Calculated properties

compound; case; method; remark; E_vac − E_CBM [eV]
SnBrI; two-dimensional (2D) nanosheet, at the lattice parameters of PbBrI; PBEsol; doubtful; 4.04
Zr2PtS3Se3; two-dimensional (2D) nanosheet; r2SCAN; -; 4.91
TlI; sheet; PBE; -; 2.61
CdMgCl4; sheet; rSCAN; -; 3.65
As2S3; two-dimensional (2D) nanosheet, in-plane uniaxial ε = +2%, ⊥ shortest lattice translation; PBE+D4; -; 3.84
GeBi2Te4; two-dimensional (2D) nanosheet, +1% uniaxial strain along the shortest lattice vector; SCAN; doubtful; 4.40
WSSe; sheet; PBE; doubtful; 4.10
ordered Sn0.5Ge0.5Se2; two-dimensional (2D) nanosheet; LDA; -; 5.87